formula & space group & system & theory & closest platinum–selenium distance, charge state +2 [Å] & closest platinum–selenium distance, charge state +1 [Å] & closest platinum–selenium distance, charge state 0 [Å] & closest platinum–germanium distance, charge state -2 [Å] & closest platinum–germanium distance, charge state -4 [Å] \\
\hline
cristobalite-like GeSe2 & I-42d & interstitial Pt & DD-RSH-CAM & 2.43 & 2.49 & 2.38 & 2.39 & 2.38 \\